Simulation summary

the ligand dissociation step on Ir(100) (SiHOC(CF₃)(CHC(CF₃)(O))* → hfac* + SiH*) (hfac: hexafluoroacetylacetonate) was studied in RPBE//rev-vdW-DF2, where its activation barrier relative to the adsorbed reactant equals 0.41 eV.
Within optB88-vdW//rev-vdW-DF2, the decomposition of surface-bound CH₃CH₂I to surface-bound CH₃CHI and H on Ru(0001) with 5.9 coadsorbed CH₃ per nm² (simulation cell of 1.02 nm² in the surface plane) (remark: the same calculation in rev-vdW-DF2 missed its lab check on clean surfaces' barriers; the barrier may be too high, as the path starts above the reactants' lowest state) is found to have an activation barrier relative to the adsorbed reactant of 1.03 eV.
the reaction MoCp(CO)2(NO)* → Mo(cyclo[CCHCHCHCH])(CO)2(NO)* + H* on Mo(110) precovered with 9.1 CO per nm² (simulation cell of 1.75 nm² in the surface plane) was studied in RPBE//rev-vdW-DF2 (remark: an adsorbed state may be short-lived; the barrier may be too high, as the path starts above the reactants' lowest state; the layer rearranges into a higher form than its reference, and a lower one may exist), where its activation barrier relative to the adsorbed reactant equals 3.37 eV.
the formation of C₂H₅* and I* from CH₃CH₂I* on the Rh(111) slab with EtCp preadsorbed at a surface density of 1.9 nm⁻² (simulation cell of 1.57 nm² in the surface plane) was studied in r²SCAN+rVV10//rev-vdW-DF2 (remark: the same calculation in rev-vdW-DF2 missed its lab check on clean surfaces' barriers; the slab's lower magnetic state isn't used), where its activation barrier relative to the adsorbed reactant equals 0.39 eV and its reverse activation energy relative to the separately adsorbed products equals 1.77 eV.